HSE06-D3//r2SCAN+rVV10 gives aniline adsorbed on α-quartz SiO2(0001) with 9.7 F per nm² (not dissociated, surface concentration 0.70E14 cm-2) (remark: not checked against measurements) an electronic adsorption energy ΔE<sub>ads</sub>, exothermic negative of -0.56 eV.
PBEsol ΔSCF on r2SCAN+rVV10 geometries gives a surface Hf atom (bonded to 6 O; 1.7 Å below the adsorbate-free surface's top heavy atom) beside intact adsorbed O3 on monoclinic HfO<sub>2</sub>(001) after amination, with bridge-bonded NH<sub>2</sub> at 3.8 nm⁻² and bridge-bonded OH at 3.8 nm⁻² (adsorbed at a surface density of 0.95 × 10¹⁴ per cm²) (remark: its lab check passed, but had no case like this; the surface is metastable, as it has a lower form; at best metastable, as a reacted form is lower; a bond of the surface opens; less sure for a transition metal in a compound) a ΔBE(Hf 4f7/2) vs. the substrate peak of 0.01 eV.